DFT results

Crystal	Space group	Case	Functional	Remark	log10 of the vacancy concentration per host atom required to trap 50% of the N at 100 °C	log10 of the vacancy concentration per host atom required to trap 50% of the N at 400 °C	log10 of the vacancy concentration per host atom required to trap 50% of the N at 800 °C
NiSi2 (nickel disilicide)	#225	N bound to the Si vacancy	PBEsol on rescaled r2SCAN geometries	not checked against measurements	-3.9	-2.3	-1.6
RuTi	#221	N bound to the Ru vacancy	r2SCAN+rVV10 on rescaled r2SCAN geometries	not checked against measurements	-24.6	-13.8	-8.8